First-principles data

Formula & Case & Functional & Remark & Result \\
\hline
rhombohedral Y$_2$C (10$\bar{1}$4) on CaFe2O4-type SrY$_2$O$_4$ (001) & - & r2SCAN+rVV10 & this method failed a lab check: work of separation & work of separation 1.08 J m⁻² \\
P213 CoSi(100) on P63mc CdS(11-20) & - & r2SCAN+rVV10 with HSE06 band edges & this method failed a lab check: a barrier's change between two metals on one substrate & E$_c$ − E$_F$ at the interface 0.30 eV; E$_F$ − E$_v$ at the interface 1.89 eV \\
chalcopyrite AgInTe$_2$ (110)/tetragonal HgCdTe$_2$ (112) [zincblende (110)], lattice match 3 & - & HSE06 hybrid DFT & not checked against measurements & valence band offset (AgInTe$_2$ relative to HgCdTe$_2$) 0.09 eV; conduction band offset (AgInTe$_2$ relative to HgCdTe$_2$) 0.44 eV \\
rhombohedral LaAlO$_3$ (10$\bar{1}$4)/cubic CeO$_2$ (110) & - & r2SCAN+rVV10 with HSE06 band edges & - & valence band offset (LaAlO$_3$ relative to CeO$_2$) 0.15 eV; conduction band offset (LaAlO$_3$ relative to CeO$_2$) 1.91 eV \\
NiGe(101)/Ge(111) contact with Ga dopant atoms on interfacial Ge sites & at a coverage of 1.79 × 10¹⁴ atoms cm⁻² & r2SCAN meta-GGA & the Fermi level reaches a band edge; an idealized interface; this method failed its lab check & electron SBH 0.35 eV; Φ$_{Bp}$ 0.01 eV \\
Ti$_5$Ge$_3$ contact on SiGe (001) & - & r2SCAN with HSE06 band edges & - & E$_c$ − E$_F$ at the interface 0.57 eV; E$_F$ − E$_v$ at the interface 0.47 eV \\
cubic SrO (100)/tetragonal Ba$_2$ZrO$_4$ (001) & - & r2SCAN+rVV10 with HSE06 band edges & - & valence band offset (SrO relative to Ba$_2$ZrO$_4$) 0.08 eV; conduction band offset (SrO relative to Ba$_2$ZrO$_4$) 0.25 eV \\
orthorhombic YAlO$_3$ (001) on bcc W (110) & - & r2SCAN+rVV10 & an idealized interface; this method failed its lab check & inverse interface capacitance (electronic and ionic response) -0.7 m²/F; added EOT (electronic + ionic response) -0.2 angstrom \\
tetragonal SnO (001) on orthorhombic BaAu$_2$P$_4$ (001) & - & r2SCAN+rVV10 & - & minimum distance across the interface d$_{min}$ 2.49 angstrom \\
ScH$_2$ contact on ZnO (0001) & - & r2SCAN with HSE06 band edges & this method failed its lab check & E$_c$ − E$_F$ at the interface -0.62 eV; E$_F$ − E$_v$ at the interface 3.12 eV \\
Be$_{0.6}$P$_{0.4}$O$_{1.6}$/SiGe$_3$ interface & - & r2SCAN with hybrid band edges & a learned potential made the glass; this method failed its lab check & conduction-edge offset (Be$_{0.6}$P$_{0.4}$O$_{1.6}$ relative to SiGe$_3$) 4.428 eV; valence-edge offset (barrier for holes) 4.246 eV \\
P63mc GaN(11-20) on F-43m BN(110) & - & r2SCAN+rVV10 & - & work of separation 0.74 J m⁻²; minimum distance across the interface d$_{min}$ 1.56 angstrom; interface dipole potential step ΔV -0.65 eV \\
monolayer ZrS2 on TiN(100) & - & r2SCAN+rVV10 & - & unrelaxed work of separation W$_{sep}$ 1.045 J m⁻²; sheet-to-surface distance 2.741 angstrom; contact work function 2.917 eV; sheet-induced vacuum level shift 2.323 eV \\
SrVO$_3$ contact on InGaP$_2$ (110) & - & r2SCAN with HSE06 band edges & this method failed its lab check & E$_c$ − E$_F$ at the interface 0.44 eV; E$_F$ − E$_v$ at the interface 1.29 eV \\
monolayer GaSe on Ni(111) & - & r2SCAN+rVV10 with HSE06 band edges & this method failed a lab check: a barrier's change between two contacts, against spectra & E$_c$ − E$_F$ at the interface 0.893 eV; E$_F$ − E$_v$ at the interface 2.095 eV \\
Pb (001)/niobium monoxide-type NbO (110) stack & - & r2SCAN+rVV10 & - & work of separation 1.75 J m⁻²; interfacial work of adhesion (bounded above by 2γ of the metal) 0.93 J m⁻²; contact angle θ 0 deg; separation between the metal and substrate slabs 1.90 angstrom \\
Si in place of Ge at the interface of GaAs on Ge(110) & 1.46×10¹⁴ per cm² & HSE06 hybrid DFT & - & total energy with the impurity replacing Ge in the interior of Ge minus that with it at the main interface site 0.04 eV; ΔE (substituting for Ge in Ge atomic layer 2, relative to the main interface site) 0.03 eV; relative energy when substituting for Ge in the first Ge atomic layer (main interface site = 0) 0.00 eV \\
hexagonal Hf$_5$Si$_3$ (0001) on top of fluorite CaF$_2$ (111) & - & r2SCAN+rVV10 with HSE06 band edges & this method failed a lab check: a barrier's change between two metals on one substrate & E$_c$ − E$_F$ at the interface 1.62 eV; E$_F$ − E$_v$ at the interface 7.87 eV \\
Zr$_{0.4}$Hf$_{0.6}$O$_2$/4H-SiC interface & - & r2SCAN with hybrid band edges & a learned potential made the glass & valence-edge offset (barrier for holes) 2.081 eV \\
TiAl(101) on WSi2(110) (molybdenum disilicide structure) & - & r2SCAN+rVV10 & this method failed its lab check & work of separation 3.77 J m⁻²; interfacial work of adhesion (bounded above by 2γ of the metal) 3.77 J m⁻² \\
R3c BiFeO3(11-20) on F-43m SiGe(110) & - & r2SCAN+rVV10 & - & work of separation 2.63 J m⁻²; minimum distance across the interface d$_{min}$ 1.66 angstrom; interface dipole potential step ΔV -0.54 eV \\
tetragonal Pb$_2$ZrTiO$_6$ (110) [perovskite (100)] on cubic CaS (100) & - & r2SCAN+rVV10 & - & work of separation 1.68 J m⁻²; minimum distance across the interface d$_{min}$ 2.46 angstrom; interface dipole potential step ΔV -0.70 eV \\
Aea2 Si2CN4(100) on Fm-3m Al(111) & - & r2SCAN+rVV10 & an idealized interface; this method failed its lab check & frozen-ion inverse interfacial capacitance -2.2 m²/F; added EOT (electronic response only) -0.8 angstrom \\
HfSiO$_4$ covered by crystalline HfSc, interfacial oxygen 7 nm⁻² & - & r2SCAN meta-GGA & a learned potential made the glass; this method failed its lab check & EWF 3.694 eV \\